Computed values

alpha-quartz SiO2 [P3221], vacancy of O next to a vacancy of Si, net spin 1 μB at charge +1 and 0 μB at charge 0 / HISS (remark: one charge is never the lowest (negative U)) / ΔQ (+1/0) 3.46 amu^½ Å / ΔR_max between charge states +1 and 0 0.26 Å
InGaZnO4 [P2/m], Ga on Zn's site next to N on O's site, Ga and Zn ordered in rows, charge +1, spin 1/2, on the O site with 2 Ga and 2 Zn at a mean 2.03 Å, about Cs symmetry, nucleus: Zn with 4 O at 1.93 to 2.02 Å, 2.55 Å from the atom with the most spin / DD-PBE0 on HSE06 geometries / ⁶⁷Zn quadrupolar coupling constant C_Q 8.52 MHz / net spin within the atom's Voronoi cell 0.015 electrons